Relaxed structures from a DFT study of these cases:
- MoCl5 adsorbed on a full inhibitor layer of phenol (bound by phenol → C6H5O* + H*; 1.7 per nm²) on amorphous Si3N4 with 4.3 NH2 and 4.3 NH per nm²
- the reaction N-H* + MoCl5 → N-MoCl4* + HCl at a full inhibitor layer of phenol (bound by phenol → C6H5O* + H*; 1.7 per nm²) on amorphous Si3N4 with 4.3 NH2 and 4.3 NH per nm²
- the reaction [C6H5O]* + MoCl5 → Cl* + [C6H5O]MoCl4 at a full inhibitor layer of phenol (bound by phenol → C6H5O* + H*; 1.7 per nm²) on amorphous Si3N4 with 4.3 NH2 and 4.3 NH per nm²
- MoCl5 adsorbed on a full inhibitor layer of phenol (bound by phenol → C6H5O* + H*; 1.7 per nm²), less one molecule per cell, on amorphous Si3N4 with 4.3 NH2 and 4.3 NH per nm²
- the reaction N-H* + MoCl5 → N-MoCl4* + HCl at a full inhibitor layer of phenol (bound by phenol → C6H5O* + H*; 1.7 per nm²), less one molecule per cell, on amorphous Si3N4 with 4.3 NH2 and 4.3 NH per nm²
- the reaction [C6H5O]* + MoCl5 → Cl* + [C6H5O]MoCl4 at a full inhibitor layer of phenol (bound by phenol → C6H5O* + H*; 1.7 per nm²), less one molecule per cell, on amorphous Si3N4 with 4.3 NH2 and 4.3 NH per nm²

They can include metastable forms and reference structures, such as a clean host or a free molecule. Learned potentials proposed many of the starting structures, and made any amorphous part.

A slab (C6Cl4H33MoN46OSi31, net moment 1 μB), relaxed in r2SCAN+rVV10 with the first 39 atoms held:
122
Lattice="10.7284 0 0 0.5929 10.8538 0 0 0 27.5" pbc="T T F"
H 2.188 4.547 6
H 5.754 2.33 6.18
H 10.494 4.261 6.169
H 3.997 7.335 6.398
H 6.981 8.052 6.417
H 3.483 2.948 6.589
H 6.258 10.457 6.727
H 5.228 4.859 6.786
Si 1.007 4.577 6.898
H 1.956 8.568 7.009
H 10.335 1.802 7.178
N 3.734 6.919 7.282
Si 5.192 1.868 7.478
N 3.711 2.662 7.536
N 8.811 6.255 7.483
H 2.967 10.382 7.474
N 5.474 0.144 7.553
H 8.732 0.884 7.605
H 11.187 8.916 7.608
N 0.959 6.191 7.706
Si 7.428 7.49 7.714
N 8.138 0.096 7.828
Si 4.791 5.75 7.882
Si 2.231 7.385 7.867
N 10.335 8.554 8.019
N 1.193 3.546 8.275
Si 10.277 6.88 8.401
N 3.258 10.443 8.433
Si 10.619 2.415 8.501
N 6.178 6.616 8.522
Si 6.697 0.455 8.707
N 6.376 2.136 8.839
Si 2.889 3.427 8.774
Si 9.291 9.658 8.783
Si 8.696 4.95 8.914
N 7.897 8.588 8.904
N 9.094 3.269 8.985
N 3.942 4.813 9.137
N 2.371 7.853 9.543
Si 2.235 0.782 9.619
N 0.518 1.138 9.579
Si 3.473 9.258 9.635
Si 7.531 3.03 9.789
N 9.807 5.945 9.786
N 7.258 4.732 9.866
N 3.099 2.224 9.971
N 4.958 8.621 10.036
Si 6.628 8.907 10.045
Si 6.426 6.196 10.217
N 7.046 10.538 10.341
N 9.592 10.563 10.339
Si 3.96 5.054 10.837
N 3.34 10.532 10.828
Si 10.497 0.254 10.919
Si 1.944 7.066 11.096
N 7.049 7.575 11.076
N 8.076 2.532 11.347
N 2.329 5.338 11.287
N 5.019 6.262 11.264
Si 10.02 5.749 11.451
Si 8.327 10.422 11.529
Si 3.688 2.386 11.592
N 4.674 3.721 11.57
Si 4.66 7.912 11.642
N 0.897 9.651 11.626
N 11.088 7.046 11.75
N 10.573 4.147 11.875
H 7.321 2.633 12.02
N 2.98 7.967 12.174
N 10.52 1.345 12.306
Si 9.536 2.788 12.284
Si 1.504 4.211 12.318
Si 4.208 10.608 12.325
N 4.549 1.153 12.369
H 5.224 3.866 12.415
Si 10.545 8.561 12.415
N 8.884 8.912 12.371
N 2.229 2.665 12.488
N 8.683 6.012 12.483
Si 7.88 7.517 12.553
N 5.188 9.231 12.632
Si 2.023 9.309 12.897
N 7.25 0.392 12.978
Si 1.289 1.418 13.226
H 8.782 5.553 13.381
N 2.804 10.775 13.385
Si 5.825 1.206 13.512
H 5.542 9.034 13.562
H 8.264 10.731 13.747
N 6.111 2.825 13.949
N 8.987 3.039 13.896
N 0.735 8.749 13.892
N 1.628 4.849 13.966
H 1.778 5.866 13.967
N 7.021 7.543 14.031
H 7.063 3.16 14.091
H 8.766 2.211 14.429
H 6.629 6.686 14.395
H 9.391 3.754 14.492
H 5.451 3.242 14.597
H 0.766 8.103 14.668
O 5.186 0.386 14.801
N 0.988 2.122 14.84
H 7.375 8.105 14.794
H 10.805 1.89 15.222
H 1.666 1.702 15.477
C 6.253 10.37 15.725
H 7.669 0.301 15.834
Mo 1.456 4.425 15.788
Cl 10.004 5.478 15.82
H 4.326 9.464 15.903
Cl 3.561 3.426 16.12
C 5.357 9.431 16.238
C 7.579 10.378 16.163
Cl 2.252 6.368 16.678
C 5.799 8.473 17.138
C 8.013 9.402 17.057
H 9.047 9.401 17.38
H 5.099 7.74 17.519
C 7.132 8.441 17.538
Cl 0.64 3.158 17.555
H 7.48 7.681 18.224

A slab (C6H34N46OSi31), relaxed in r2SCAN+rVV10 with the first 39 atoms held:
118
Lattice="10.7284 0 0 0.5929 10.8538 0 0 0 27.5" pbc="T T F"
H 2.188 4.547 6
H 5.754 2.33 6.18
H 10.494 4.261 6.169
H 3.997 7.335 6.398
H 6.981 8.052 6.417
H 3.483 2.948 6.589
H 6.258 10.457 6.727
H 5.228 4.859 6.786
Si 1.007 4.577 6.898
H 1.956 8.568 7.009
H 10.335 1.802 7.178
N 3.734 6.919 7.282
Si 5.192 1.868 7.478
N 3.711 2.662 7.536
N 8.811 6.255 7.483
H 2.967 10.382 7.474
N 5.474 0.144 7.553
H 8.732 0.884 7.605
H 11.187 8.916 7.608
N 0.959 6.191 7.706
Si 7.428 7.49 7.714
N 8.138 0.096 7.828
Si 4.791 5.75 7.882
Si 2.231 7.385 7.867
N 10.335 8.554 8.019
N 1.193 3.546 8.275
Si 10.277 6.88 8.401
N 3.258 10.443 8.433
Si 10.619 2.415 8.501
N 6.178 6.616 8.522
Si 6.697 0.455 8.707
N 6.376 2.136 8.839
Si 2.889 3.427 8.774
Si 9.291 9.658 8.783
Si 8.696 4.95 8.914
N 7.897 8.588 8.904
N 9.094 3.269 8.985
N 3.942 4.813 9.137
N 2.371 7.853 9.543
Si 2.236 0.79 9.616
N 0.519 1.131 9.56
Si 3.469 9.255 9.631
Si 7.536 3.029 9.795
N 9.795 5.954 9.782
N 7.259 4.732 9.87
N 3.07 2.244 10.011
N 4.958 8.624 10.039
Si 6.627 8.907 10.041
Si 6.423 6.192 10.211
N 7.045 10.538 10.343
N 9.6 10.573 10.327
Si 3.946 5.043 10.838
N 3.346 10.537 10.814
Si 10.507 0.263 10.912
Si 1.953 7.04 11.094
N 7.032 7.577 11.081
N 2.327 5.323 11.294
N 5.019 6.245 11.255
N 8.092 2.554 11.36
Si 10.026 5.742 11.442
Si 8.342 10.417 11.508
N 4.652 3.712 11.593
Si 4.67 7.895 11.633
N 0.904 9.648 11.603
Si 3.635 2.397 11.659
N 11.089 7.044 11.728
N 10.584 4.152 11.831
H 7.342 2.611 12.043
N 2.991 7.954 12.164
N 10.54 1.343 12.289
Si 9.576 2.791 12.264
N 8.894 8.905 12.327
Si 4.203 10.592 12.302
N 4.527 1.148 12.42
H 5.261 3.883 12.382
Si 1.485 4.253 12.415
Si 10.552 8.557 12.377
N 8.715 6.042 12.516
Si 7.881 7.53 12.547
N 2.215 2.687 12.618
N 5.209 9.223 12.62
Si 2.029 9.286 12.867
N 7.279 0.392 12.955
H 8.532 5.335 13.217
Si 1.276 1.363 13.312
N 2.823 10.721 13.371
Si 5.845 1.148 13.508
H 5.385 9.049 13.599
H 8.378 10.833 13.733
N 9.09 3.135 13.914
N 0.73 8.739 13.866
N 6.153 2.762 13.969
N 1.402 4.883 14.036
H 1.122 5.857 14.082
N 7.033 7.561 14.052
H 7.101 3.066 14.192
H 9.738 3.799 14.33
H 9.138 2.305 14.499
H 5.444 3.28 14.467
H 2.255 4.774 14.572
H 0.785 8.064 14.613
H 7.076 8.42 14.585
H 7.166 6.775 14.67
O 5.457 0.174 14.821
N 0.866 1.668 14.949
H 0.841 2.635 15.244
H 1.399 1.12 15.612
H 4.244 9.359 15.596
C 4.617 0.397 15.873
C 4.288 10.257 16.2
H 5.452 2.288 16.441
C 4.694 1.547 16.657
C 3.425 10.433 17.272
H 2.705 9.658 17.507
C 3.819 1.717 17.724
C 2.879 0.743 18.034
H 3.886 2.617 18.325
H 2.199 0.881 18.864

A slab (C6Cl5H34MoN46OSi31, net moment 1 μB), relaxed in r2SCAN+rVV10 with the first 39 atoms held:
124
Lattice="10.7284 0 0 0.5929 10.8538 0 0 0 27.5" pbc="T T F"
H 2.188 4.547 6
H 5.754 2.33 6.18
H 10.494 4.261 6.169
H 3.997 7.335 6.398
H 6.981 8.052 6.417
H 3.483 2.948 6.589
H 6.258 10.457 6.727
H 5.228 4.859 6.786
Si 1.007 4.577 6.898
H 1.956 8.568 7.009
H 10.335 1.802 7.178
N 3.734 6.919 7.282
Si 5.192 1.868 7.478
N 3.711 2.662 7.536
N 8.811 6.255 7.483
H 2.967 10.382 7.474
N 5.474 0.144 7.553
H 8.732 0.884 7.605
H 11.187 8.916 7.608
N 0.959 6.191 7.706
Si 7.428 7.49 7.714
N 8.138 0.096 7.828
Si 4.791 5.75 7.882
Si 2.231 7.385 7.867
N 10.335 8.554 8.019
N 1.193 3.546 8.275
Si 10.277 6.88 8.401
N 3.258 10.443 8.433
Si 10.619 2.415 8.501
N 6.178 6.616 8.522
Si 6.697 0.455 8.707
N 6.376 2.136 8.839
Si 2.889 3.427 8.774
Si 9.291 9.658 8.783
Si 8.696 4.95 8.914
N 7.897 8.588 8.904
N 9.094 3.269 8.985
N 3.942 4.813 9.137
N 2.371 7.853 9.543
Si 2.239 0.791 9.616
N 0.522 1.134 9.562
Si 3.463 9.254 9.633
Si 7.535 3.029 9.796
N 9.79 5.956 9.781
N 7.252 4.734 9.86
N 3.079 2.241 10.005
N 4.958 8.626 10.044
Si 6.631 8.906 10.043
Si 6.421 6.193 10.222
N 7.044 10.537 10.342
N 9.597 10.582 10.322
Si 3.943 5.042 10.84
N 3.353 10.535 10.816
Si 10.506 0.264 10.912
Si 1.951 7.04 11.096
N 7.029 7.577 11.082
N 2.324 5.325 11.286
N 5.013 6.249 11.25
N 8.088 2.574 11.367
Si 10.024 5.744 11.445
Si 8.343 10.415 11.506
N 4.654 3.714 11.594
Si 4.662 7.893 11.645
N 0.909 9.649 11.593
Si 3.637 2.399 11.654
N 11.086 7.048 11.718
N 10.586 4.154 11.823
H 7.339 2.676 12.047
N 2.984 7.957 12.166
N 10.533 1.344 12.29
Si 9.579 2.799 12.266
N 8.89 8.905 12.31
Si 4.204 10.59 12.31
N 4.535 1.144 12.406
H 5.227 3.885 12.415
Si 1.487 4.257 12.414
Si 10.548 8.561 12.367
N 8.715 6.046 12.517
N 2.212 2.683 12.597
Si 7.874 7.533 12.554
N 5.203 9.213 12.645
N 7.279 0.394 12.947
Si 2.02 9.289 12.876
H 8.5 5.331 13.199
Si 1.273 1.369 13.301
N 2.823 10.725 13.375
Si 5.862 1.195 13.479
H 5.263 9.012 13.636
H 8.376 10.843 13.731
N 6.173 2.806 13.922
N 9.109 3.145 13.914
N 0.711 8.749 13.852
N 1.414 4.881 14.029
H 7.134 3.069 14.147
H 1.158 5.859 14.102
N 7.025 7.533 14.051
H 9.733 3.828 14.333
H 9.12 2.331 14.52
H 5.523 3.232 14.573
H 2.252 4.722 14.579
H 0.733 8.128 14.646
H 6.96 8.408 14.556
H 7.31 6.815 14.704
N 0.885 1.691 14.947
Cl 5.333 0.162 15.248
H 0.766 2.673 15.17
H 1.61 1.325 15.552
O 3.933 6.834 15.828
H 3.747 9.422 16.095
Cl 3.924 3.872 16.329
Cl 6.988 4.939 16.369
C 2.847 7.49 16.376
C 2.88 8.88 16.453
H 1.763 5.67 16.742
C 1.751 6.75 16.819
Mo 5.023 5.881 16.978
C 1.78 9.533 16.986
H 1.775 10.613 17.046
C 0.657 7.429 17.34
C 0.672 8.816 17.426
Cl 6.127 7.835 17.586
H 10.522 6.869 17.679
H 10.543 9.341 17.829
Cl 4.601 5.401 19.122

A slab (ClH29N46Si31), relaxed in r2SCAN+rVV10 with the first 39 atoms held:
107
Lattice="10.7284 0 0 0.5929 10.8538 0 0 0 27.5" pbc="T T F"
H 2.188 4.547 6
H 5.754 2.33 6.18
H 10.494 4.261 6.169
H 3.997 7.335 6.398
H 6.981 8.052 6.417
H 3.483 2.948 6.589
H 6.258 10.457 6.727
H 5.228 4.859 6.786
Si 1.007 4.577 6.898
H 1.956 8.568 7.009
H 10.335 1.802 7.178
N 3.734 6.919 7.282
Si 5.192 1.868 7.478
N 3.711 2.662 7.536
N 8.811 6.255 7.483
H 2.967 10.382 7.474
N 5.474 0.144 7.553
H 8.732 0.884 7.605
H 11.187 8.916 7.608
N 0.959 6.191 7.706
Si 7.428 7.49 7.714
N 8.138 0.096 7.828
Si 4.791 5.75 7.882
Si 2.231 7.385 7.867
N 10.335 8.554 8.019
N 1.193 3.546 8.275
Si 10.277 6.88 8.401
N 3.258 10.443 8.433
Si 10.619 2.415 8.501
N 6.178 6.616 8.522
Si 6.697 0.455 8.707
N 6.376 2.136 8.839
Si 2.889 3.427 8.774
Si 9.291 9.658 8.783
Si 8.696 4.95 8.914
N 7.897 8.588 8.904
N 9.094 3.269 8.985
N 3.942 4.813 9.137
N 2.371 7.853 9.543
Si 2.236 0.791 9.615
N 0.519 1.131 9.559
Si 3.466 9.257 9.635
Si 7.535 3.03 9.793
N 9.797 5.953 9.781
N 7.258 4.733 9.871
N 3.07 2.244 10.011
Si 6.627 8.905 10.039
N 4.957 8.633 10.051
Si 6.42 6.192 10.213
N 7.044 10.536 10.344
N 9.597 10.578 10.326
Si 3.944 5.042 10.838
N 3.342 10.54 10.817
Si 10.507 0.261 10.91
Si 1.951 7.039 11.093
N 7.026 7.578 11.081
N 2.324 5.323 11.292
N 5.014 6.246 11.251
N 8.09 2.564 11.362
Si 10.025 5.744 11.443
Si 8.341 10.413 11.507
N 4.65 3.713 11.597
Si 4.665 7.894 11.638
N 0.903 9.648 11.603
Si 3.633 2.399 11.656
N 11.088 7.047 11.723
N 10.584 4.152 11.829
H 7.34 2.668 12.04
N 2.985 7.954 12.163
N 10.54 1.342 12.285
Si 9.579 2.791 12.262
N 8.889 8.901 12.32
Si 4.2 10.588 12.306
N 4.533 1.143 12.407
H 5.228 3.89 12.412
Si 1.485 4.254 12.415
Si 10.548 8.557 12.374
N 8.727 6.052 12.527
Si 7.87 7.529 12.549
N 2.214 2.685 12.616
N 5.197 9.21 12.656
Si 2.024 9.284 12.872
N 7.273 0.393 12.951
H 8.471 5.31 13.166
Si 1.275 1.362 13.308
N 2.822 10.719 13.377
Si 5.854 1.187 13.485
H 5.186 9.009 13.649
H 7.788 0.003 13.735
N 9.089 3.128 13.911
N 0.722 8.741 13.864
N 6.172 2.798 13.953
N 1.401 4.875 14.039
N 7.008 7.502 14.043
H 1.082 5.836 14.096
H 7.143 3.059 14.152
H 9.716 3.807 14.332
H 9.149 2.3 14.497
H 6.87 8.384 14.516
H 5.532 3.232 14.603
H 2.267 4.801 14.56
H 0.778 8.074 14.617
H 7.349 6.827 14.713
N 0.856 1.675 14.942
H 0.852 2.642 15.237
Cl 5.301 0.166 15.252
H 1.356 1.104 15.608
